DFT results

r2SCAN+rVV10 run on ZrO₂ with the monoclinic P21/c structure and 6.25% cationic substitution by Ti, epitaxially strained to the (001) plane of the polar phase at -3% biaxial strain, in its own lowest-energy orientation, single Zr₃₀Ti₂O₆₄ SQS finished: mean Born effective charge of Ti = 5.27 e, mean Born effective charge of Zr = 5.35 e, mean Born effective charge of O = -2.67 e